At the HSE06 level, Ga on Zr's site next to a vacancy of O in monoclinic ZrO2 (P21/c) (charge 0, spin 1/2, on the O site with 3 Zr at a mean 2.09 Å, about C1 symmetry, nucleus: Zr with 6 O at 2.04 to 2.28 Å, 3.48 Å from the atom with the most spin) (remark: hardly checked against measurements for such a metal; this charge is never the stable one; much of the isotropic part may be the PAW potential's error; the isotropic part is numerically unsure by about 3 MHz; the orbital term is left out, and may be large; the isotropic part lacks core polarization) shows an a$_{iso}$(⁹¹Zr) of -43.8 MHz. According to DD-PBE0 on HSE06 geometries, the Sr-Ti pair ($\mathrm{Sr_{Hf}}$–$\mathrm{Ti_{Hf}}$) in hafnium zirconate (HfZrO$_{4}$) (Pc) (polar orthorhombic phase, Hf and Zr in alternate (001) planes, charge -1, spin 1/2, about C1 symmetry, nucleus: Zr with 7 O at 2.02 to 2.30 Å, 3.97 Å from the atom with the most spin) (remark: this charge is never the stable one; the isotropic part is numerically unsure by about 3 MHz; the isotropic part lacks core polarization) has an a$_{iso}$(⁹¹Zr) of -18.8 MHz.